compound; symmetry; case; functional; mean linear thermal expansion from 300 K to 1600 K in dynamics under a universal potential [10⁻⁶/K]
KSr15Ir8Ta8O48; P1, triclinic; temperature: 1600; PET-MAD, by classical dynamics; 8.5
Tl3Sc5O12; R3, rhombohedral; temperature: 1600; PET-MAD, by classical dynamics; 12.1
Nb2Ni5Cu; P4/mmm, tetragonal; temperature: 1600; PET-MAD, by classical dynamics; 13.1